Within r2SCAN, SrMoF$_6$ [#87] (+2% uniaxial strain parallel to [110]) (remark: doubtful: the cells may differ in a second way, such as a distortion that only some of them made, so their differences needn't come from the stated change) is found to have a minimum distance from Sr to its nearest neighbors of 2.367 Å and a distance from Sr to its farthest first-shell neighbor of 2.508 Å. Within r2SCAN, ordered Sr$_{0.5}$Ca$_{0.5}$O$_2$ [#5] is found to have a minimum distance from Sr to its nearest neighbors of 2.510 Å and a distance from Sr to its farthest first-shell neighbor of 2.554 Å. Sr$_2$CrNbO$_6$ [#12] was studied in HSE06 (remark: not the ground state), where its minimum distance from Sr to its nearest neighbors equals 2.595 Å and its distance from Sr to its farthest first-shell neighbor equals 2.980 Å. Within r2SCAN, SrV$_2$O$_6$ [#12] (biaxially strained by +2.4% in the (010) plane, cell otherwise fixed) (remark: doubtful: two programs disagree under PBEsol) is found to have a minimum distance from Sr to its nearest neighbors of 2.460 Å.